DFT-r2SCAN gives In8NiLa2 [P4/mmm, no. 123] a B0 of 61 GPa.
DFT-r2SCAN gives Y3NS2 [P-3m1, no. 164] a B0 of 115 GPa.
r2SCAN+U+rVV10 gives Mn3TiO8 [R-3m] a B0 of 80 GPa.
r2SCAN+rVV10 gives C10H22Cl2N2O4 [P-1, no. 2] a B0 of 13 GPa.
DFT-r2SCAN gives Zn3Ni4Mg [P4/mmm, no. 123] a B0 of 147 GPa.
r2SCAN+rVV10 predicts that P2S3 (diphosphorus trisulfide) [P21/c, no. 14] has a B0 of 20 GPa.
r2SCAN+rVV10 predicts that Sr5OS4 [I4, no. 79] has a B0 of 55 GPa.
DFT-r2SCAN predicts that Ir2Rh4Sc2C [I4/mmm, no. 139] has a B0 of 241 GPa.
DFT-r2SCAN predicts that Pt3Y2Ca [P4/mmm, no. 123] has a B0 of 95 GPa.
DFT-r2SCAN gives La8Si5Sb [I-4, no. 82] a B0 of 53 GPa.
DFT-r2SCAN predicts that Rh2KP2 [I4/mmm, no. 139] has a B0 of 60 GPa.
r2SCAN+rVV10 predicts that GaBiY2S6 [P21/m, no. 11] has a B0 of 37 GPa.
DFT-r2SCAN predicts that CoVSi [Pnma, no. 62] has a B0 of 194 GPa.
DFT-r2SCAN gives AlTaO4 (aluminum tantalate) [I41md, no. 109] a B0 of 238 GPa.
DFT-r2SCAN gives Zn4Au4La3 [Immm, no. 71] a B0 of 82 GPa.
DFT-r2SCAN gives MnCu6La4S10 [P-1, no. 2] a B0 of 79 GPa.
DFT-r2SCAN predicts that GaNiPt2 [P4/mmm, no. 123] has a B0 of 223 GPa.
DFT-r2SCAN predicts that ZrYP2 [R-3m, no. 166] has a B0 of 115 GPa.
DFT-r2SCAN gives Y2IrPt3Ga4 [P-4m2] a B0 of 147 GPa.
DFT-r2SCAN predicts that CaIrVO6 [C2/c] has a B0 of 115 GPa.
DFT-r2SCAN gives AlZnON [Pca21, no. 29] a B0 of 138 GPa.
DFT-r2SCAN predicts that AlRu5Ta4 [P4/mmm, no. 123] has a B0 of 258 GPa.
DFT-r2SCAN gives Ag2LaSr2 [P4/mbm, no. 127] a B0 of 32 GPa.
r2SCAN+rVV10 predicts that H3OAsF6 [P-1, no. 2] has a B0 of 20 GPa.